r²SCAN predicts that CeIrGaH in P4/nmm has a ΔE_f of -0.75 eV atom⁻¹.
r²SCAN gives NaLi4Zn3F12 in Im-3 a ΔE_f of -2.69 eV atom⁻¹.
r²SCAN predicts that LiCa2SiN3 in P21/c has a ΔE_f of -1.20 eV atom⁻¹.
r2SCAN+rVV10 predicts that C5H7Cl3N2O in P21/c has a ΔE_f of -0.38 eV atom⁻¹.
r²SCAN predicts that lanthanum dititanate pyrochlore has a ΔE_f of -3.58 eV atom⁻¹.
r²SCAN gives orthorhombic Dy₂HfS₅ in Pnma a ΔE_f of -2.18 eV atom⁻¹.
r²SCAN gives ScNbGaC in P-6m2 a ΔE_f of -0.67 eV atom⁻¹.
r²SCAN gives hexagonal MgAuAl in P6̄2m a ΔE_f of -0.49 eV atom⁻¹.
r²SCAN predicts that MgFeB4 in Pbam has a ΔE_f of -0.22 eV atom⁻¹.
r²SCAN predicts that hexagonal Gd₅Pt₃ in P6₃/mcm has a ΔE_f of -0.98 eV atom⁻¹.
r²SCAN predicts that orthorhombic Ag₃Au₃In₂ in Pmmm has a ΔE_f of -0.13 eV atom⁻¹.
r²SCAN gives rhombohedral Pr₅Co₂B₆ in R3̄m a ΔE_f of -0.39 eV atom⁻¹.